Simulation summary

Q: What does r2SCAN+rVV10 give for the reaction Hf* + pyridine(g) → Hf(py)* (py = pyridine) at a top Hf atom (originally bonded to 6 F; already out on the surface, 6.3 Å from its lattice site) on HfO2(-111) (monoclinic, fluorinated surface, 18.3 F/nm²) (reconstructed surface, 1.31 nm² cell) (remark: not checked against measurements; the surface has many rebuilt forms, and lower ones may exist; the surface is metastable, as it has a lower form)?
A: The ligand-uptake reaction energy is -1.88 eV.

Task: estimate the rev-vdW-DF2//r2SCAN+rVV10 result for the reaction Sc(OH)2* + F* + H2O(g) → Sc(OH)3* + HF(g) at a top Sc atom (originally bonded to 5 F) on ScF3(100) at its fivefold site (1.62 nm² cell) (remark: not checked against measurements; includes a rearrangement of the surface).
Answer: ligand-uptake reaction energy 0.58 eV

Task: estimate the HSE06-D3(BJ)//r2SCAN+rVV10 result for the reaction Sc(CF3COO)* + CF3COOH(g) → Sc(CF3COO)2* + H* (on O) at a top Sc atom (originally bonded to 5 O) on bare bixbyite-type Sc2O3(111) (periodic surface cell, 1.67 nm² in area) (remark: not checked against measurements; a state may be metastable).
Answer: ligand-uptake reaction energy -1.40 eV

Task: estimate the HSE06-D3(BJ)//r2SCAN+rVV10 result for the reaction Zn* + F* + CH3OH(g) → Zn(OCH3)* + HF(g) at the added Zn atom (originally bonded to 5 F) on ZnF2(110) slab with one more ZnF2 unit (periodic surface cell, 1.65 nm² in area) (remark: not checked against measurements).
Answer: ligand-uptake reaction energy 0.08 eV

Task: estimate the r2SCAN+rVV10 result for the reaction Al* + F* + NH3(g) → Al(NH2)* + HF(g) at a top Al atom (originally bonded to 3 F and 3 O) on fluorinated α-Al2O3(0001), with 10.2 F per nm² (in a rebuilt form of the surface, 1.37 nm² cell) (remark: not checked against measurements; the surface has many rebuilt forms, and lower ones may exist).
Answer: ligand-uptake reaction energy 0.04 eV

Q: What does ωB97M-V//r2SCAN+rVV10 give for the reaction Mn* + Cl* + H2(g) → MnH* + HCl(g) at a top Mn atom (originally bonded to 5 Cl) on MnCl2 surface with (10-14) orientation (periodic surface cell, 1.58 nm² in area) (remark: not checked against measurements)?
A: The ligand-uptake reaction energy is 1.97 eV.

Q: What does HSE06-D3(BJ)//r2SCAN+rVV10 give for the reaction La(HCOO)* + Cl* + HCOOH(g) → La(HCOO)2* + HCl(g) at a top La atom (originally bonded to 8 Cl) on LaCl3(10-10) (1.96 nm² cell) (remark: not checked against measurements)?
A: The ligand-uptake reaction energy is 0.04 eV.

Q: What does rev-vdW-DF2//r2SCAN+rVV10 give for the reaction Cu* + Cl* + CH3OH(g) → Cu(OCH3)* + HCl(g) at a top Cu atom (originally bonded to 3 Cl) on CuCl surface with (110) orientation (periodic surface cell, 1.60 nm² in area) (remark: not checked against measurements; the whole slab distorted, so it may not be the real surface)?
A: The ligand-uptake reaction energy is 0.85 eV.

Task: estimate the RPBE//r2SCAN+rVV10 result for the reaction GaI* + Cl* + HI(g) → GaI2* + HCl(g) at a top Ga atom (originally bonded to 3 N and 2 Cl) on 3/4-ML Cl-covered GaN(0001) (ML = one Cl per top Ga) (periodic surface cell, 1.05 nm² in area) (remark: not checked against measurements; a state may be metastable; the polar slab has an unscreened field).
Answer: ligand-uptake reaction energy 2.14 eV

Task: estimate the ωB97M-V//r2SCAN+rVV10 result for the reaction Zr(CH3)3* + F* + Al(CH3)3(g) → Zr(CH3)4* + AlF(CH3)2(g) at a top Zr atom (originally bonded to 6 F) on amorphous-phase ZrF4 (periodic surface cell, 1.39 nm² in area) (remark: not checked against measurements; one site of one small amorphous model).
Answer: ligand-uptake reaction energy 1.67 eV

Task: estimate the HSE06-D3(BJ)//r2SCAN+rVV10 result for the reaction Ca* + PMe3(g) → Ca(PMe3)* at a top Ca atom (originally bonded to 7 F) on CaF2 surface with (111) orientation (periodic surface cell, 1.52 nm² in area) (remark: not checked against measurements).
Answer: ligand-uptake reaction energy -0.77 eV

Q: What does rev-vdW-DF2//r2SCAN+rVV10 give for the reaction SnI3* + F* + HI(g) → SnI4* + HF(g) at a top Sn atom (originally bonded to 6 F) on SnF4 surface with (001) orientation (periodic surface cell, 1.65 nm² in area) (remark: not checked against measurements; a state may be metastable)?
A: The ligand-uptake reaction energy is -0.29 eV.

Q: What does rev-vdW-DF2//r2SCAN+rVV10 give for the reaction Ti(SCH3)3* + CH3SH(g) → Ti(SCH3)4* + H* (on O) at a top Ti atom (originally bonded to 5 O) on (110) face of rutile TiO2 without adsorbates (periodic surface cell, 1.15 nm² in area) (remark: not checked against measurements; a state may be metastable; sensitive to the slab's thickness)?
A: The ligand-uptake reaction energy is -0.42 eV.

Q: What does RPBE//r2SCAN+rVV10 give for the reaction Ga* + F* + Ga(NMe2)3(g) → Ga(NMe2)* + GaF(NMe2)2(g) at the added Ga atom (originally bonded to 6 F) on GaF3(01-12) slab with one more GaF3 unit (periodic surface cell, 2.01 nm² in area) (remark: not checked against measurements; a state may be metastable)?
A: The ligand-uptake reaction energy is -0.68 eV.

Task: estimate the RPBE//r2SCAN+rVV10 result for the reaction BaI* + F* + SiI4(g) → BaI2* + SiFI3(g) at a top Ba atom (originally bonded to 7 F) on BaF2 surface with (111) orientation (periodic surface cell, 1.48 nm² in area) (remark: not checked against measurements; a state may be metastable).
Answer: ligand-uptake reaction energy -0.40 eV

Task: estimate the RPBE//r2SCAN+rVV10 result for the reaction Hf(CF3COO)3* + F* + CF3COOH(g) → Hf(CF3COO)4* + HF(g) at a top Hf atom (originally bonded to 6 F) on HfF4(100) (1.52 nm² cell) (remark: not checked against measurements; a state may be metastable).
Answer: ligand-uptake reaction energy 1.90 eV